Calculated properties

kesterite Cu2ZnGeS4 in I-4, +3% biaxial strain in the (110) plane, other dimensions held by MACE-MPA-0+D3(BJ) (machine-learned potential) → lowest optical phonon at the zone centre (negative if imaginary) 78.63 cm⁻¹
Ge2N2O in Cmc2_1 by r2SCAN+D3(BJ) → formation energy -0.69 eV per atom
Al4AsO3 in I4/mmm by hybrid DFT (HSE06) → density of states within about 0.2 eV of the Fermi level 0.252 states/eV per atom
manganese metagermanate in Pmma by rVV10 (remark: not the ground state) → density of states within about 0.2 eV of the Fermi level 0.186 states/eV per atom, spin polarisation near the Fermi level 24.52 %, shear modulus (Hill average) 31.98 GPa, Young's modulus (Hill average) 83.54 GPa, largest spin moment on one atom 3.982 μB, Poisson's ratio (Hill average) 0.306 [measured: MnGeO3 (orthorhombic, Pbca): ordered moment 4.37 μB (for Mn, 1.1 K, Mn I site)]